r2SCAN predicts that rhombohedral BiK2CsF6 (R3) (fixed CsRb2BiF6 cell) has a lowest zone-center optical phonon frequency (negative if imaginary) of 46.91 cm⁻¹. PET-OMat-S+D3(BJ) (machine-learned potential) predicts that hexagonal Cd2BeSTe2 (P6_3mc) has a lowest zone-center optical phonon frequency (negative if imaginary) of 13.78 cm⁻¹. PET-OMAD-S+D3(BJ) (machine-learned potential) predicts that hexagonal N (elemental nitrogen) (P6_3/mmc) (+4.5% uniaxial strain parallel to [11-20]) (remark: doubtful: it relaxed to a cell whose proportions differ from the given one's by over 8%) has a lowest zone-center optical phonon frequency (negative if imaginary) of -49.97 cm⁻¹. HSE06 gives tetragonal Al3AgSc4 (I4/mmm) a lowest zone-center optical phonon frequency (negative if imaginary) of 62.80 cm⁻¹.